Computed values

Calculations on the sixth transition state in the aqueous cleavage of the Si-N bond of Si(NH2)2(OH)-NHSiH3 (a cluster model of silicon nitride) by two HF (3 further explicit waters, etchant at 1 mol/L, its parts already together, associative path; at this point: Si-N breaks) with B3LYP-D4/C-PCM yield an internuclear distance of the scissile Si–N bond to the leaving group of 2.567 Å and a magnitude of the imaginary wavenumber of 118 cm-1.
Calculations on the sixth transition state in the aqueous cleavage of the Si-N bond of Si(NH2)2(OH)-N(SiH3)2 (a cluster model of silicon nitride) by HF with H3O⁺ (3 further explicit waters, etchant at 1 mol/L, its parts already together, associative path; at this point: Si-N breaks) with B3LYP-D4/C-PCM yield an internuclear distance of the scissile Si–N bond to the leaving group of 2.635 Å and a magnitude of the imaginary wavenumber of 92 cm-1.
With B3LYP-D4/C-PCM, we obtain for the second transition state in the aqueous cleavage of the Si-N bond of SiF-NH at a corner of the cage Si4(NH)6, whose other corners bear H (a cluster model of silicon nitride) by acid hydrolysis with H3O⁺ (3 further explicit waters, etchant at 1 mol/L, associative path; at this point: Si-N breaks and 3 H transfers) an internuclear distance of the scissile Si–N bond to the leaving group of 2.460 Å and a magnitude of the imaginary wavenumber of 169 cm-1.
With B3LYP-D4/C-PCM, we obtain for the second transition state for Si–N bond cleavage by aqueous F⁻ in the SiCN cluster model Si(NH2)3-NHSi(CH3)3 (3 further explicit waters, etchant at 1 mol/L, associative path; at this point: H transfer) an internuclear distance of the scissile Si–N bond to the leaving group of 1.935 Å and a magnitude of the imaginary wavenumber of 1057 cm-1.